First-principles data

1. monoclinic Ag3 Br6 Cl2 Tc1 (C2/m, monoclinic): r²SCAN+rVV10 mean atomic volume 26 A^3/atom
2. tetragonal La-Ag-Ga compound La4AgGa (P4/mcc, tetragonal): DFT (r2SCAN) ρλ along the worst axis 30.8 ×10⁻¹⁶ Ω m²
3. monoclinic C5H9Cl4FeN2 (P21, monoclinic): r²SCAN+rVV10 theoretical energy gap 2.2 eV
4. YFe3 (R-3m): DFT (r2SCAN) avg. Bader vol. (Y) 15.2 Å3, avg. Bader vol. (Fe) 16.0 Å3
5. orthorhombic CuHgPtO4 (copper mercury platinum oxide) (Imma, orthorhombic): DFT (r2SCAN) convex hull distance ΔE_hull 4 meV atom⁻¹, cohesive energy Ec 3.67 eV/atom, D_calc 9.92 g/cm^3, ΔHf (incl. SOC) -0.621 eV/atom
6. HgMnGa4Se8 (C2): r²SCAN+rVV10 Mn-site Vzz 1.56 ×10²¹ V/m², asymmetry parameter η of the Mn EFG tensor 0.08, magnitude of e²qQ/h at the Mn site 12.5 MHz, position of the highest-frequency peak in the manganese NQR spectrum 3.74 MHz
7. monoclinic ScTiTa2C4 (scandium titanium tantalum carbide) (P2/m, monoclinic): DFT (r2SCAN) bare conduction-electron plasma energy Ep 5.26 eV, lowest volume plasmon energy Ep 22.44 eV, solar absorptance αs (opaque) 52 %, visible light transmittance of a 10 nm film 30 %, hyperbolic window width 0.00 eV, mean imaginary part of the interband dielectric function from 800 to 2500 nm 8.2
8. orthorhombic Sc-Ag-Zn compound Sc6AgZn5 (Cmmm, orthorhombic): DFT (r2SCAN) avg. Bader vol. (Sc) 12.3 Å3, avg. Bader vol. (Ag) 27.8 Å3, avg. Bader vol. (Zn) 24.7 Å3
9. tetragonal Sr-Ca-Al compound Sr2CaAl (P4/mmm, tetragonal): DFT (r2SCAN) imaginary part of the interband dielectric function at 0.5 eV 74, imaginary part of the interband dielectric function at 0.75 eV 59, imaginary part of the interband dielectric function at 1 eV 26, imaginary part of the interband dielectric function at 1.25 eV 13, imaginary part of the interband dielectric function at 1.5 eV 10, imaginary part of the interband dielectric function at 2 eV 4.9
10. La4As2PTe (P2/m): r²SCAN+rVV10 centroid of the occupied As 4p PDOS (EF = 0) -2.35 eV, P 3p PDOS per atom integrated over occupied states 3.9, centroid of the occupied P 3p PDOS (EF = 0) -2.32 eV, Te 5s PDOS per atom integrated over occupied states 1.5, centroid of the occupied Te 5s PDOS (EF = 0) -11.93 eV, Te 5p PDOS per atom integrated over occupied states 4.3
11. tetragonal TbB4 (terbium boride) (P4/mbm, tetragonal): DFT (r2SCAN) real part of the dielectric constant at a wavelength of 633 nm 0.86, imaginary dielectric function ε2(633 nm) 7.7
12. monoclinic Hf-Nb-Al compound HfNb2Al (P21/m, monoclinic): DFT (r2SCAN) real part of the dielectric constant at a wavelength of 633 nm -4.0, imaginary dielectric function ε2(633 nm) 24
13. tetragonal Ti-W compound TiW3 (P4/mmm, tetragonal): DFT (r2SCAN) C_abs/V of a small sphere in water (400–700 nm) 12 μm²/μm³, C_abs/V of a small sphere in water (700–1350 nm) 4.9 μm²/μm³
14. V6PdPt (Pm-3): DFT (r2SCAN) imaginary part of the interband dielectric function at 3 eV 17, imaginary part of the interband dielectric function at 5 eV 8.5
15. Ag2TaV2S6 (P-1): DFT (r2SCAN) avg. Bader vol. (Ag) 21.9 Å3, avg. Bader vol. (Ta) 11.8 Å3, avg. Bader vol. (V) 9.8 Å3, avg. Bader vol. (S) 23.9 Å3
16. cubic Li6NiF8 (lithium nickel fluoride) (Fm-3m, cubic): r²SCAN+U average spin moment per Ni atom including induced moments 2 μB